Computed values

We ran hybrid DFT (HSE06) on Sr2AsI (R-3m, no. 166) and found that its Debye temperature ΘD from the average sound velocity is 199.3 K.
In experiments on CdTe (zinc blende, F-43m), the Debye temperature is 163 K (from elastic constants). We ran r2SCAN+D3(BJ) on CdTe (Pnma, no. 62) and found that its Debye temperature ΘD from the average sound velocity is 133.2 K.
When Li4HfS4 (I-42m, no. 121) is calculated with WC, the Debye temperature ΘD from the average sound velocity is 246.8 K.
We ran DFT-PBEsol on CoAg2Cu (P4/mmm) and found that its Debye temperature ΘD from the average sound velocity is 307.5 K.
We ran SevenNet-l3i5 (machine-learned potential) on In4AlAs4Sb (Imm2, no. 44) and found that its Debye temperature ΘD from the average sound velocity is 214.4 K.
When Ta2Sn (I4/mmm, no. 139) is calculated with DFT-PBEsol, the Debye temperature ΘD from the average sound velocity is 315.6 K.
We ran DFT (r2SCAN) on Rb2HCl (P4/mmm, no. 123) and found that its Debye temperature ΘD from the average sound velocity is 185.4 K.
We ran DFT (r2SCAN) on Hf5Ir (C2/m, no. 12) (in the Ta5Ir lattice) and found that its Debye temperature ΘD from the average sound velocity is 246.2 K.
When post-perovskite CaPtO3 is calculated with DFT-PBEsol, the Debye temperature ΘD from the average sound velocity is 445.8 K.
When CsLiTeBr4Cl2 (C2) is calculated with DFT (r2SCAN), the Debye temperature ΘD from the average sound velocity is 116.4 K.
When TiIr2Ga (I4/mmm, no. 139) is calculated with DFT-PBEsol, the Debye temperature ΘD from the average sound velocity is 381.7 K.
When AlB2-type WB2 is calculated with DFT-PBEsol, the Debye temperature ΘD from the average sound velocity is 572.5 K.
When Mg2HfTiN4 (P-1) (P-1 order) is calculated with PET-OMAD-S (machine-learned potential), the Debye temperature ΘD from the average sound velocity is 701.4 K.
When Ga2Al2NP3 (P3m1, no. 156) is calculated with DFT (r2SCAN), the Debye temperature ΘD from the average sound velocity is 502.5 K.
We ran PET-MAD-S 1.6 (machine-learned potential) on ordered Sn0.5Ge0.3Si0.2 (Imm2, no. 44) and found that its Debye temperature ΘD from the average sound velocity is 252.3 K.
We ran DFT-PBEsol on Ti3HfC3 (Cmcm, no. 63) and found that its Debye temperature ΘD from the average sound velocity is 641.9 K.
When FeCo2Rh (C2/m, no. 12) is calculated with PET-OMat-S (machine-learned potential), the Debye temperature ΘD from the average sound velocity is 456.8 K.
When FePdNi (I4mm, no. 107) is calculated with MACE-MPA-0 (machine-learned potential), the Debye temperature ΘD from the average sound velocity is 382.0 K.
We ran DFT-PBEsol on TiRu2Al5 (Pmmm) and found that its Debye temperature ΘD from the average sound velocity is 473.8 K.
When Co2TaAl (P4/mmm, no. 123) is calculated with DFT-PBEsol, the Debye temperature ΘD from the average sound velocity is 433.1 K.
We ran DFT (r2SCAN) on HfGeO4 (I-4m2, no. 119) and found that its Debye temperature ΘD from the average sound velocity is 437.3 K.
We ran DFT (r2SCAN) on Pd2Cd (C2/m) (on the lattice of Pd2In) and found that its Debye temperature ΘD from the average sound velocity is 254.5 K.
We ran DFT (r2SCAN) on Al2TiN3 (Cmmm) (on the lattice of Sc2TiN3) and found that its Debye temperature ΘD from the average sound velocity is 715.1 K.
We ran PET-MAD-S 1.6 (machine-learned potential) on Ga6AlSb3As4 (Imm2, no. 44) and found that its Debye temperature ΘD from the average sound velocity is 297.5 K.